With HSE06, we obtain for CuIr2Pt (space group No. 123) a compression modulus of 274 GPa. Calculations on GaHg2AgSe4 (space group No. 121) with PET-OMAD-S (machine-learned potential) yield a compression modulus of 53 GPa.